| Compound | Space group | Theory | Mean distance d_avg of the 8 nearest atoms from the Re site [Å] |
|---|---|---|---|
| Re2Mo2SeTe7 | Pm | r2SCAN+rVV10 | 2.748 |